DFT results

## InGaZnO4 (amorphous, low density, 5.24 g/cm³), O atom (bonded to 1 In, 1 Ga and 1 Zn; 3.12 Å from the defect) at interstitial H (charge -1; as H on metal; nearest metals Ga at 1.6 Å, Ga at 2.5 Å, In at 2.7 Å, Ga at 3.2 Å and Ga at 3.8 Å)
LAK on r2SCAN geometries results
remark: such values missed their lab check; a learned potential made the glass; usually not the lowest form at this charge
quadrupole coupling C_Q of ¹⁷O: 4.06 MHz